First-principles data

r²SCAN run on Y₂ScGa₉ [#123] finished: PDOS(EF) of yttrium 4d orbitals per eV per atom of Y = 0.45, PDOS(EF) of scandium 3d orbitals per eV per atom of Sc = 0.58, PDOS(EF) of gallium 4s orbitals per eV per atom of Ga = 0.11, PDOS(EF) of gallium 4p orbitals per eV per atom of Ga = 0.26